Computed values

WMoSi₄ [I4₁/amd], (001) slab, 3.9 Å film
functional: r2SCAN
work function φ: 4.53 eV

L12 Zr₃Al, (111) slab, 5.1 Å film
functional: PBEsol
work function φ: 4.05 eV

Ru₂P [Fm3̄m], (111) slab, 12.7 Å film
functional: PBEsol
work function φ: 4.77 eV

vacancy-ordered double perovskite Rb₂WCl₆, (111) slab, 22.7 Å film
functional: PBE
work function φ: 3.74 eV

Li₂AgAl [F4̄3m], (110) slab, 4.4 Å film
functional: PBE
work function φ: 3.27 eV

Co₂NiSi₆ [I4/mmm], (100) slab, 7.5 Å film
functional: PW91
work function φ: 5.05 eV

YCI, N substituting for C in a sheet, 12.5% N
functional: PBEsol
remark: doubtful
work function φ: 4.47 eV

AgPb [Pm3̄m], (110) slab, 12.9 Å film
functional: r2SCAN
work function φ: 3.96 eV

HfTiSi2 [P21/m], (010) surface, 7.4 Å film
functional: WC
work function φ: 3.58 eV

NbWO₄ [Cmmm], (100) slab, 10.6 Å film
functional: PBE
work function φ: 4.52 eV

W₅Mo [Cmmm], (010) slab, 4.5 Å film
functional: PBE
work function φ: 4.57 eV

HfTaNbC3 [Imm2], (010) surface, 4.5 Å film
functional: rev-vdW-DF2
work function φ: 3.42 eV

MoGeSi [Pnma], (100) slab, 6.2 Å film
functional: PBE
work function φ: 4.86 eV

B₂CTe [R3m], 2D form, 2 layers
functional: rVV10
remark: doubtful
work function φ: 4.37 eV

HfMoAs4 [Cm], (010) surface, 6.7 Å film
functional: r2SCAN
work function φ: 4.54 eV

GeSb₂Se₂Te₂ [R3̄m], (101̄1) slab, 3.5 Å film
functional: r2SCAN
work function φ: 4.88 eV

HfRe₂ [P6₃/mmc], (101̄0) slab, 9.0 Å film
functional: r2SCAN
work function φ: 4.01 eV

TaWS₄ [Cm], 2D form, 2 layers
functional: PBE+D3(BJ)
work function φ: 5.66 eV

Cr, (001) film, about 10 Å thick, with Ni for the outermost Cr
functional: PBE
remark: doubtful
work function φ: 4.33 eV

CrFe₄ [C2/m], (100) slab, 11.4 Å film
functional: PBEsol
work function φ: 4.20 eV

VGe₂As [R3m], 2D form, 3 layers
functional: rev-vdW-DF2
work function φ: 4.70 eV

TaNbCN [Cm], (010) slab, 6.0 Å film
functional: PBE
work function φ: 4.18 eV

L11 NiCu, (112̄0) slab, 4.9 Å film
functional: optB88-vdW
work function φ: 4.42 eV

1T-CrTe₂ [P3̄m1], 2D form, 1 layer
functional: r²SCAN+rVV10
work function φ: 5.54 eV